r²SCAN+SOC predicts that the Cu1 Hf1 Zn1 (10$\bar{1}$0) surface [P$\bar{6}$2m] (film thickness 5.8 Å) (remark: doubtful: it includes the strain energy of another functional's geometry) has a surface formation energy of 2.33 J/m2.